Simulation summary

* zinc-blende boron phosphide: GFN1-xTB (tight binding) calculated band gap 2.08 eV; vs measured: band gap 2.0 eV (adamantine, 300 K)